{"compound": "tetragonal ZnAu2SiS4", "space_group": "I-42m", "system": "under 6 GPa pressure", "method": "DFT (LDA)", "calculated band gap [eV]": 0.43}